Calculated properties

[Ta(OH)4(H2O)2]+ in water, distorted octahedron, spin multiplicity 1 by ωB97M-V/SMD//B3LYP-D4 with no outer waters → lowest Wiberg bond order from Ta to hydroxide 0.93, highest Wiberg bond order from Ta to hydroxide 1.00, lowest Wiberg bond order from Ta to water 0.31, highest Wiberg bond order from Ta to water 0.33